First-principles data

r2SCAN+rVV10 run on α-cristobalite SiO2(101) surface with 4.9 single silanol groups per nm², band of the O-H stretch of weakly hydrogen-bonded OH bonded to Si (the lower in wavenumber of 2 such; 2 modes per cell) at the reacting site before the step O-H* + HfCp2Me2 → O-Hf(C5H5)2Me* + CH4, 1.6 nm² cell (remark: not checked against measurements) finished: surface-normal component of the infrared intensity per cell = 35 km/mol
PBEsol run on amorphous InGaZnO4 surface model (OH coverage = 6.9 nm⁻²), band of the torsion of CH3 bonded to C (mixed with the skeletal bend at N bonded to two C and Si; one mode per cell) at the reacting site before the step O-H* + O-SiH2(NEt2)* → (O)2SiH2* + HNEt2 (earlier: SiH2(NEt2)2 binds at O-H and loses NEt2 as HNEt2), 1.2 nm² cell (remark: not checked against measurements; one small patch, and a learned potential made the glass; rough, from few k-points) finished: IR intensity per cell summed over both in-plane directions = 7.0 km/mol
r2SCAN+rVV10 run on clean Si(001)-2×1, band of the Si-H stretch of SiH bonded to three Si (one mode per cell) at the reacting site after the step SnH4(g) → SnH3* + H* (at neighbouring atoms of two dimers in one row (bare Si and bare Ge)), 2.4 nm² cell (remark: not checked against measurements; the product may have lower forms) finished: surface-normal component of the infrared intensity per cell = 10 km/mol
r2SCAN+rVV10 run on bare AlN(10-10), band of the Al-N stretch of N bonded to Al and two C (mixed with the symmetric N-C stretch of CH3 bonded to N; one mode per cell) at the reacting site after the step SiMe3(NMe2) → SiMe3* + NMe2*, 0.9 nm² cell (remark: not checked against measurements; the product may have lower forms) finished: surface-normal component of the infrared intensity per cell = 3.6 km/mol
PBEsol run on β-Si3N4(0001) with 6.0 NH2 and 6.0 NH per nm², band of the antisymmetric Mo-Cl stretch of Cl bonded to Mo (one mode per cell) at the reacting site after the step N-MoCl4* + NH3 → N-MoCl3(NH2)* + HCl (earlier: MoCl5 binds at N-H and loses Cl as HCl; one surface proton had also moved), 1.5 nm² cell (remark: not checked against measurements; the product may have lower forms; less sure, as it couples to atoms that were held) finished: surface-normal component of the infrared intensity per cell = 0.3 km/mol
rev-vdW-DF2 run on bare monoclinic HfO2(-111), band of the torsion of CH3 bonded to N (mixed with the skeletal bend at N bonded to two C and Hf; the 2nd highest in wavenumber of 3 such; one mode per cell) at the reacting site after the step SiMe2(NMe2)2 → SiMe2(NMe2)* + NMe2*, 1.3 nm² cell (remark: not checked against measurements; the product may have lower forms) finished: surface-normal component of the infrared intensity per cell = 0.0 km/mol
r2SCAN+rVV10 run on amorphous Al2O3 surface model (OH coverage = 7.2 nm⁻²), band of the symmetric Si-C stretch of CH3 bonded to Si (mixed with the Al-O stretch of O bonded to Al and Si; one mode per cell) at the reacting site after the step O-H* + SiMe3(NMe2) → O-SiMe3* + HNMe2, 1.1 nm² cell (remark: not checked against measurements; one small patch, and a learned potential made the glass; the product may have lower forms) finished: surface-normal component of the infrared intensity per cell = 6.0 km/mol
rev-vdW-DF2 run on bare Ru(0001) surface, band of the symmetric Ru-C stretch of CH2 bonded to C and three Ru (mixed with the skeletal bend at Ru bonded to C and 9 Ru; one mode per cell) at the reacting site before the step ZnEt* → Zn* + Et* (earlier: ZnEt2 dissociates at its bond to Et), 1.0 nm² cell (remark: not checked against measurements) finished: surface-normal component of the infrared intensity per cell = 0.1 km/mol
PBEsol run on bare Ir(111), band of the C-C stretch of CH bonded to two C and Co (the lower in wavenumber of 2 such; one mode per cell) at the reacting site after the step CoCp(CO)2 → Co(C5H5)(CO)* + CO*, 1.0 nm² cell (remark: not checked against measurements; the product may have lower forms) finished: surface-normal component of the infrared intensity per cell = 0.2 km/mol
r2SCAN+rVV10 run on Ge(100)-2×1 saturated with one OH and one H per dimer (OH groups aligned on one side of the row), band of the torsion of CH3 bonded to C (mixed with the skeletal bend at N bonded to two C and Hf; skeletal bend at Hf bonded to three N and O; one mode per cell) at the reacting site after the step O-H* + Hf(NEtMe)4 → O-Hf(NEtMe)3* + HNEtMe, 1.3 nm² cell (remark: not checked against measurements; the product may have lower forms) finished: surface-normal component of the infrared intensity per cell = 3.7 km/mol